First-principles data

Pt3GeSi5 in Imm2, element: Pt by r2SCAN, with a core hole -> mean Pt 4f7/2 binding energy with a core hole 73.63 eV, range of the Pt 4f7/2 binding energies over the sites 0.09 eV
Pt4SiBi2 in P4/nmm, No. 129, element: Pt by r2SCAN, with a core hole -> mean Pt 4f7/2 binding energy with a core hole 72.04 eV, range of the Pt 4f7/2 binding energies over the sites 0.74 eV
RbPt3Bi2 in I4/mmm, No. 139, element: Pt by r2SCAN, with a core hole -> mean Pt 4f7/2 binding energy with a core hole 71.01 eV, range of the Pt 4f7/2 binding energies over the sites 0.69 eV